formula; case; method; remark; result
a-HfO2 with an OH site density of 6.7 sites/nm²; "reaction O-H* + Hf(NMe2)4 → O-Hf(NMe2)3* + HNMe2 (Hf(NMe2)4 = tetrakis(dimethylamido)hafnium) at a full inhibitor layer of butyltrihydroxysilane (bound by Si(nBu)(OH)3 + OH* → SiC4H11O3* + H2O; 4.2 per nm²), 1.19 nm² periodic slab, gas held at 10 Pa"; transition-state theory on optB88-vdW//r2SCAN+rVV10; "not checked against measurements; from a constrained structure, not a true saddle; one patch of a glass that a learned potential made; other bonds change too; the reference layer relaxed to a lower form; with estimated vibrations"; log10 of the rate constant of the reaction from the adsorbed state in s⁻¹ (250 °C) -48.1
TiN(111), with a full layer of O in the places of the next N, and H on one O in three; reaction O-H* + Hf(OiPr)4 → O-Hf(OiPr)3* + iPrOH (Hf(OiPr)4 = tetraisopropoxohafnium), 1.62 nm² cell; r2SCAN+rVV10; -; length of the new Hf-O bond in the product 1.99 Å
a-SiO2 with an OH site density of 4.1 sites/nm²; "(cyclopentadienyl)tris(dimethylamido)hafnium adsorbed on a full inhibitor layer of (dimethylamino)dimethyl(octyl)silane (bound by SiMe2(nOct)(NMe2) + H* → SiC10H23* + C2H7N; 2.8 per nm²), surface cell area 1.45 nm²"; ωB97M-V//r2SCAN+rVV10; "not checked against measurements; one patch of a glass that a learned potential made; the slab has a lower form"; molecular adsorption energy (negative if bound) -1.24 eV